clean Rh(111) surface after uptake of 1.3 Br atoms/nm², simulation cell with a 0.75 nm² cross-section parallel to the surface / rev-vdW-DF2//r2SCAN+rVV10 (remark: its electronic state is in doubt; r2SCAN+rVV10 missed its lab check on level shifts; r2SCAN+rVV10's magnetism here may be an artefact) / E$_{vac}$ − E$_{F}$: 5.21 eV / change in work function from the unmodified surface: -0.24 eV
clean Au(111) surface after uptake of 27.5 O atoms/nm², simulation cell with a 0.87 nm² cross-section parallel to the surface / rev-vdW-DF2//r2SCAN+rVV10 (remark: a rebuilt layer, which a real surface needn't reach; r2SCAN+rVV10 missed its lab check on level shifts) / E$_{vac}$ − E$_{F}$: 6.83 eV / change in work function from the unmodified surface: 1.39 eV